We ran SevenNet-l3i5 (machine-learned potential) on FePtP (P-62m, no. 189) and found that its lowest zone-center optical phonon frequency (negative if imaginary) is -123.3 1/cm.
We ran r2SCAN meta-GGA on NaBiZr2O6 (R3, no. 146) (-2% biaxial strain in the (10-10) plane) and found that its lowest zone-center optical phonon frequency (negative if imaginary) is 113.2 1/cm, its average electronic part of the relative permittivity is 4.845 and its long-wavelength index of refraction (isotropic average) is 2.201.
When GeSi3 (R3m) (-2% biaxial strain in the (0001) plane) is calculated with PET-OMat-S (machine-learned potential), the lowest zone-center optical phonon frequency (negative if imaginary) is 93.85 1/cm.
When BaCdSn2O6 (R3, no. 146) is calculated with MACE-MPA-0 (machine-learned potential), the lowest zone-center optical phonon frequency (negative if imaginary) is 98.37 1/cm.
When YScBN3 (Imm2, no. 44) is calculated with PET-OMat-S (machine-learned potential), the lowest zone-center optical phonon frequency (negative if imaginary) is -745.4 1/cm.
We ran GGA-PBE on NbP (I4_1md, no. 109) (+1.5% uniaxial strain along [001]) and found that its lowest zone-center optical phonon frequency (negative if imaginary) is 177.2 1/cm.
When CoPd2Si6 (I4/mmm, no. 139) is calculated with PET-OMat-S (machine-learned potential), the lowest zone-center optical phonon frequency (negative if imaginary) is 74.19 1/cm.
When ordered W0.5Mo0.5O3 (Cmm2, no. 35) is calculated with GGA-PBE, the lowest zone-center optical phonon frequency (negative if imaginary) is 25.75 1/cm.
When Ta3Nb3C4 (P3m1) is calculated with PET-OMAD-S (machine-learned potential), the lowest zone-center optical phonon frequency (negative if imaginary) is -55.99 1/cm.
When NiAl2 (P-3m1, no. 164) is calculated with r2SCAN meta-GGA, the lowest zone-center optical phonon frequency (negative if imaginary) is 175.8 1/cm.
We ran MACE-MPA-0 (machine-learned potential) on KTiHf2O6 (C2/m, no. 12) and found that its lowest zone-center optical phonon frequency (negative if imaginary) is -57.27 1/cm.
When 2H-WSe2 (P6_3/mmc, no. 194) (+1% biaxial strain in the (0001) plane, other dimensions held) is calculated with PBE+D3(BJ), the lowest zone-center optical phonon frequency (negative if imaginary) is 24.63 1/cm and the average electronic part of the relative permittivity is 13.06.